Computed values

Boltzmann equation in r²SCAN predicts that SrLaNiRuO6 (Pc, No. 7) (remark: without scattering by spins) has a max/min LTC anisotropy at 300 K (DFT-r2SCAN + BTE) of 1.16, a minimum principal component of κph(300 K) from the BTE at the r²SCAN level of 3.61 W/mK and an avg. lattice thermal conductivity (LTC) at 300 K with the r2SCAN meta-GGA of 3.96 W/mK.

Boltzmann equation in r²SCAN+rVV10 predicts that the zirconium gold sulfide Zr3AuS (Cmcm, No. 63) (remark: without scattering by electrons; metallic, and in good metals electrons carry most of the heat; the lattice part leaves out scattering by electrons, so may be too high) has a max/min LTC anisotropy at 300 K (DFT-r2SCAN + BTE) of 1.90, a minimum principal component of κph(300 K) from the BTE at the r²SCAN level of 1.99 W/mK and an average κ_lat (r2SCAN+vdW, 300 K) of 2.97 W/mK.

Boltzmann equation in r²SCAN predicts that ordered ZnTe0.25Se0.5S0.25 (I-42m, No. 121) has a max/min LTC anisotropy at 300 K (DFT-r2SCAN + BTE) of 1.03, a minimum principal component of κph(300 K) from the BTE at the r²SCAN level of 12.46 W/mK, a mean relative phonon linewidth at 300 K (r2SCAN) of 1.2 % and an orientation-averaged phonon thermal conductivity at 300 K from r²SCAN Boltzmann transport calculations of 12.57 W/mK.

Boltzmann equation in r²SCAN gives BeHgSi2Sb4 (I-4, No. 82) a max/min LTC anisotropy at 300 K (DFT-r2SCAN + BTE) of 1.37, a minimum principal component of κph(300 K) from the BTE at the r²SCAN level of 5.90 W/mK, a mean relative phonon linewidth at 300 K (r2SCAN) of 0.6 % and an orientation-averaged phonon thermal conductivity at 300 K from r²SCAN Boltzmann transport calculations of 7.35 W/mK.

Boltzmann equation in r²SCAN+rVV10 predicts that InGe2Sb (I-42d, No. 122) (remark: without scattering by electrons; metallic, and in good metals electrons carry most of the heat; the lattice part leaves out scattering by electrons, so may be too high) has a max/min LTC anisotropy at 300 K (DFT-r2SCAN + BTE) of 1.08, a minimum principal component of κph(300 K) from the BTE at the r²SCAN level of 16.20 W/mK and an orientation-averaged phonon thermal conductivity at 300 K from r²SCAN Boltzmann transport calculations of 17.03 W/mK.

Boltzmann equation in r²SCAN+rVV10 predicts that the magnesium mercury telluride MgHg2Te3 (Cc, No. 9) has a max/min LTC anisotropy at 300 K (DFT-r2SCAN + BTE) of 1.25, a minimum principal component of κph(300 K) from the BTE at the r²SCAN level of 0.40 W/mK, a mean phonon Γ/ω at 300 K (r2SCAN BTE) of 7.57 % and an average κ_lat (r2SCAN+vdW, 300 K) of 0.438 W/mK.

Boltzmann equation in r²SCAN predicts that Ag2ZnSiTe4 (I-4) has a max/min LTC anisotropy at 300 K (DFT-r2SCAN + BTE) of 1.06, a minimum principal component of κph(300 K) from the BTE at the r²SCAN level of 1.21 W/mK, a mean relative phonon linewidth at 300 K (r2SCAN) of 3.8 % and an orientation-averaged phonon thermal conductivity at 300 K from r²SCAN Boltzmann transport calculations of 1.26 W/mK.

Boltzmann equation in r²SCAN+rVV10 predicts that Sn3Se4 (R-3m) (remark: without scattering by electrons; metallic, and in good metals electrons carry most of the heat; the lattice part leaves out scattering by electrons, so may be too high) has a max/min LTC anisotropy at 300 K (DFT-r2SCAN + BTE) of 5.92 and a lattice thermal conductivity along the least conductive direction at 300 K (dispersion-corrected r2SCAN) of 0.408 W/mK.

Boltzmann equation in r²SCAN predicts that the calcium aluminum chromium oxide Ca2AlCrO5 (Ima2, No. 46) (remark: without scattering by spins) has a max/min LTC anisotropy at 300 K (DFT-r2SCAN + BTE) of 1.19, a minimum principal component of κph(300 K) from the BTE at the r²SCAN level of 4.57 W/mK and an orientation-averaged phonon thermal conductivity at 300 K from r²SCAN Boltzmann transport calculations of 5.15 W/mK.

Boltzmann equation in r²SCAN gives In3AsTe3 (Cm, No. 8) (remark: without scattering by electrons) a max/min LTC anisotropy at 300 K (DFT-r2SCAN + BTE) of 2.10, a minimum principal component of κph(300 K) from the BTE at the r²SCAN level of 1.66 W/mK and an avg. lattice thermal conductivity (LTC) at 300 K with the r2SCAN meta-GGA of 2.4 W/mK.

Boltzmann equation in r²SCAN+rVV10 gives CrPSe2S2 (C2/m, No. 12) (remark: without scattering by spins) a max/min LTC anisotropy at 300 K (DFT-r2SCAN + BTE) of 6.54, a minimum principal component of κph(300 K) from the BTE at the r²SCAN level of 1.23 W/mK and an average κ_lat (r2SCAN+vdW, 300 K) of 5.07 W/mK.

Boltzmann equation in r²SCAN gives the gadolinium indium oxide Gd3InO6 (R-3, No. 148) (remark: without scattering by spins) a max/min LTC anisotropy at 300 K (DFT-r2SCAN + BTE) of 1.15, a minimum principal component of κph(300 K) from the BTE at the r²SCAN level of 9.70 W/mK and an avg. lattice thermal conductivity (LTC) at 300 K with the r2SCAN meta-GGA of 10.7 W/mK.

Boltzmann equation in r²SCAN predicts that Gd2GeO5 (P21/c, No. 14) (remark: without scattering by spins) has a max/min LTC anisotropy at 300 K (DFT-r2SCAN + BTE) of 1.74, a minimum principal component of κph(300 K) from the BTE at the r²SCAN level of 1.46 W/mK and an avg. lattice thermal conductivity (LTC) at 300 K with the r2SCAN meta-GGA of 2.14 W/mK.

Boltzmann equation in r²SCAN predicts that Tb2C2Te (C2/c, No. 15) (remark: without scattering by electrons; metallic, and in good metals electrons carry most of the heat; the lattice part leaves out scattering by electrons, so may be too high) has a max/min LTC anisotropy at 300 K (DFT-r2SCAN + BTE) of 1.56, a minimum principal component of κph(300 K) from the BTE at the r²SCAN level of 1.87 W/mK, an orientation-averaged phonon thermal conductivity at 300 K from r²SCAN Boltzmann transport calculations of 2.33 W/mK and a mean phonon thermal conductivity κph at 300 K and 20 nm grain size calculated with the r2SCAN functional of 1.38 W/mK.

Boltzmann equation in r²SCAN gives the copper cobalt manganese sulfide CuCoMn4S8 (F-43m, No. 216) (remark: without scattering by electrons or spins; metallic, and in good metals electrons carry most of the heat; the lattice part leaves out scattering by electrons, so may be too high) a max/min LTC anisotropy at 300 K (DFT-r2SCAN + BTE) of 1.00, a minimum principal component of κph(300 K) from the BTE at the r²SCAN level of 9.13 W/mK and an avg. lattice thermal conductivity (LTC) at 300 K with the r2SCAN meta-GGA of 9.1 W/mK.

Boltzmann equation in r²SCAN predicts that the niobium gallium nitride Nb3GaN (Cmcm, No. 63) (remark: without scattering by electrons; metallic, and in good metals electrons carry most of the heat; the lattice part leaves out scattering by electrons, so may be too high) has a max/min LTC anisotropy at 300 K (DFT-r2SCAN + BTE) of 1.71, a minimum principal component of κph(300 K) from the BTE at the r²SCAN level of 11.57 W/mK and an avg. lattice thermal conductivity (LTC) at 300 K with the r2SCAN meta-GGA of 15.8 W/mK.